Computed values

Crystal; Symmetry; Method; Average distance between S and its 6 nearest neighbours [angstrom]; Average distance between Te and its 6 nearest neighbours [angstrom]
Pb2Sn2TeSSe2; #6; DFT (r2SCAN); 3.090; 3.183